DFT results

With SevenNet-l3i5+D3(BJ) (machine-learned potential), we obtain for Ba₂SrCaC₄O₁₂ in Pm a V/N of 14.2 Å³/atom.

Calculations on CuZn₂Ga in Pmm2 with LDA yield a density of states within about 0.2 eV of the Fermi energy of 0.224 states/eV per atom and an average Fermi velocity of 10.01 10⁵ m/s.